Crystal; Case; Method; Remark; Base-10 logarithm of the forward reaction rate constant in s⁻¹ at 200 °C; Base-10 logarithm of the forward reaction rate constant in s⁻¹ at 300 °C; Base-10 logarithm of the forward reaction rate constant in s⁻¹ at 400 °C; log10 of the reverse rate constant in s⁻¹ at 300 °C, per site at unit coverages
the reaction Ru(CH3C(CH)CHC(CH2)CH3)(dmpd)* → Ru(dmpd)* + CH3C(CH)CHC(CH2)CH3* on Ru(10-15); dmpd: 2,4-dimethylpentadienyl; harmonic transition-state theory on r2SCAN+rVV10//rev-vdW-DF2; "the same calculation in rev-vdW-DF2 missed its lab check on barriers; the barrier may be far too high, as the path may not begin at the reactant's lowest pose"; 0.6; 2.9; 4.5; -2.1